HSE06@PBE predicts that a sheet of BiSbTe3 (remark: doubtful) has a conduction band minimum below the vacuum level of 3.98 eV.

r2SCAN predicts that a sheet of GeS (+1.2% biaxial strain in its plane) has a conduction band minimum below the vacuum level of 3.26 eV.

PBE gives a 2D form of antimony telluride (Sb2Te3) (uniaxial Δa/a0 = +0.8%, with a the shortest lattice vector) a conduction band minimum below the vacuum level of 4.40 eV.

HSE06 predicts that a 2D form of tin dioxide (SnO2) has a conduction band minimum below the vacuum level of 5.18 eV.

PBE0@PBE gives a 2D form of WSSe (remark: doubtful) a conduction band minimum below the vacuum level of 3.21 eV.

LDA gives a 2D form of indium monoselenide (InSe) (+3% equibiaxial in-plane strain) a conduction band minimum below the vacuum level of 4.07 eV.

r2SCAN predicts that a 2D form of Al2TeSe (remark: doubtful) has a conduction band minimum below the vacuum level of 3.70 eV.

PBE gives a 2D form of Sn3S2Se4 (remark: doubtful) a conduction band minimum below the vacuum level of 5.35 eV.

PBE predicts that a 2D form of PtAsF (in-plane uniaxial ε = +3%, ⊥ shortest lattice translation) (remark: doubtful) has a conduction band minimum below the vacuum level of 4.12 eV.

LDA gives a sheet of HfSn3S8 a conduction band minimum below the vacuum level of 6.14 eV.

PBE0@PBE gives a 2D form of gallium(II) sulfide (GaS) (in-plane uniaxial ε = +6%, ⊥ shortest lattice translation) a conduction band minimum below the vacuum level of 3.76 eV.

rSCAN gives a 2D form of HfSSe (remark: doubtful) a conduction band minimum below the vacuum level of 4.96 eV.

vdW-DF-cx predicts that a 2D form of Pb2SSe (+1% equibiaxial in-plane strain) (remark: doubtful) has a conduction band minimum below the vacuum level of 3.10 eV.

r2SCAN predicts that a sheet of WSeTe (+1% uniaxial strain along a shortest lattice vector, other dimensions held) has a conduction band minimum below the vacuum level of 3.70 eV.

PBE gives a 2D form of Ga2SeS (remark: doubtful) a conduction band minimum below the vacuum level of 3.87 eV.

r2SCAN gives a 2D form of WSTe (remark: doubtful) a conduction band minimum below the vacuum level of 3.09 eV.